crystal, space group, case, theory, remark, surface energy σ [J/m2]
ordered CdS0.2Se0.8 (100) surface, No. 119, 8.5 Å thick film, SCAN+rVV10, doubtful: it includes the strain energy of another functional's geometry, 0.45
tantalum diarsenide (TaAs2), No. 139, "(110)-oriented surface, 9.6 Å thick film", MS1, doubtful: it includes the strain energy of another functional's geometry, 0.73
Sr2GaNbO6 (100) surface, No. 87, 8.3 Å thick film, DFT (PBEsol), -, 1.26
In3Te2, R-3m, "(11-20) surface, 6.5 Å film", DFT (PBEsol), -, 0.35
silver aluminum oxide (AgAlO2), No. 33, "(100)-oriented surface, 5.3 Å thick film", DFT (LDA), doubtful: it includes the strain energy of another functional's geometry, 0.99
MgBeSn2As4 (100) surface, No. 82, 8.7 Å thick film, r2SCAN+D3(BJ), -, 1.01
NbW4Mo2 (100) surface, No. 42, 7.9 Å thick film, HISS, doubtful: it includes the strain energy of another functional's geometry, 4.25
Co2Al3, I4/mmm, "(101) surface, 8.6 Å film", DFT (r2SCAN), doubtful, 2.46
uranium diarsenide (UAs2), No. 129, "(100)-oriented surface, 5.9 Å thick film", DFT (PBEsol), -, 1.51
trirutile MgBi2O6 (001) surface, -, 19.6 Å thick film, LAK, doubtful: it includes the strain energy of another functional's geometry, 1.66
InGeTe3 (100) surface, No. 11, 11.1 Å thick film, SOGGA, doubtful: it includes the strain energy of another functional's geometry, 0.20
rhombohedral Ni3Se2, R32, "(10-10) surface, 6.9 Å film", MS1, doubtful: it includes the strain energy of another functional's geometry, 0.87
Pt5NiGe3 (010) surface, No. 38, 17.3 Å thick film, hybrid DFT (HSE06), doubtful: it includes the strain energy of another functional's geometry, 1.40
NbPd2 (010) surface, No. 71, 7.8 Å thick film, DFT (PBEsol), -, 2.63
HfPd5In4 (110) surface, No. 123, 7.0 Å thick film, BEEF-vdW, doubtful: it includes the strain energy of another functional's geometry, 0.86
SrNi2Ga2 (010) surface, No. 70, 7.8 Å thick film, DFT (LDA), doubtful: it includes the strain energy of another functional's geometry, 1.25
CaZnSbH, R3m, "(11-20) surface, 4.3 Å film", SevenNet-l3i5+D3(BJ) (machine-learned potential), -, 0.65
HfPdNi (110) surface, No. 107, 9.3 Å thick film, DFT (LDA), doubtful: it includes the strain energy of another functional's geometry, 1.88
Ca2MgRh3, P63/mmc, "(10-10) surface, 4.7 Å film", hybrid DFT (HSE06), doubtful: it includes the strain energy of another functional's geometry, 1.14
Ti2VSn (110) surface, No. 123, 7.0 Å thick film, DFT (r2SCAN), doubtful: it includes the strain energy of another functional's geometry, 1.66
TiNb2Ru3 (11-20) surface, No. 164, 4.4 Å thick film, AM05, doubtful: it includes the strain energy of another functional's geometry, 2.37
Zr4CN (110) surface, No. 109, 10.8 Å thick film, PET-OMat-S (machine-learned potential), -, 1.96
Ni4CuSe8 (001) surface, No. 216, 9.9 Å thick film, DFT (PBEsol), -, 0.36
Mg2Ag2In (100) surface, No. 127, 7.5 Å thick film, DFT (PBEsol), -, 0.95